## In$_4$PAs$_3$ (space group R3m, no. 160)
GFN1-xTB (tight binding) results
arithmetic mean of the Voigt and Reuss shear moduli: 15.70 GPa
Young's modulus (Voigt–Reuss–Hill average): 43.07 GPa
stiffness matrix element C11: 80.79 GPa
stiffness matrix element C12: 45.69 GPa
stiffness matrix element C13: 40.92 GPa
stiffness matrix element C33: 86.99 GPa

## B1 indium(III) nitride, constrained to the ZrN lattice
PET-OMat-S (machine-learned potential) results
arithmetic mean of the Voigt and Reuss shear moduli: 110.9 GPa
Young's modulus (Voigt–Reuss–Hill average): 283.9 GPa
stiffness matrix element C11: 346.1 GPa
stiffness matrix element C12: 149.3 GPa
stiffness matrix element C44: 120.2 GPa
ν (Hill average): 0.280